Computed values

interstitial O in amorphous In-Ga oxide (In:Ga = 1:2) by r2SCAN meta-GGA (remark: a learned potential made the glass; not checked against measurements, and a related check on crystals missed) → transition energy E(0/-2), standard deviation over sites 0.16 eV
F-for-O substitution in amorphous Ga-Zn oxide with 5 Ga to every 1 Zn by HSE06 hybrid DFT (remark: a learned potential made the glass; not checked against measurements) → transition energy E(+1/-1), standard deviation over sites 0.25 eV
H_i in a-In-Sn-Zn-O (In:Sn:Zn = 4:1:1) by HSE06 (relaxed in HSE06) (remark: a learned potential made the glass; not checked against measurements; the RPA puts such levels lower in energy) → standard deviation σ of the site-resolved (+1/-1) charge-state transition levels (hydride centers only at charge -1) 0.20 eV